DFT results

magnesium metasilicate (MgSiO3) [C2/m] (ε_biax = +0.8% in the (001) plane) was studied in r2SCAN, where its a-axis lattice constant equals 12.60 angstrom, its length of lattice vector b equals 2.914 angstrom, its unit-cell parameter c equals 5.578 angstrom, its crystal density equals 3.311 g cm⁻³, its average nearest-neighbor distance equals 1.699 angstrom and its shortest O nearest-neighbour distance equals 1.592 angstrom. As measured, unstrained MgSiO3 (enstatite, orthorhombic, Pbca) has a density of 3.2 g/cm³.